[PBE] TiCoNiSi6 (space group P3m1, no. 156), copper atom occupying a silicon lattice site (next to 3 Co, 6 Si and 1 Ti), 1 in 24: a = 3.687 Å, unit cell dimension c = 10.92 Å, ⟨dNN⟩ (dopant site, 10-fold coordination) = 2.602 Å, per-atom volume change ΔV/V0 = 0.212 %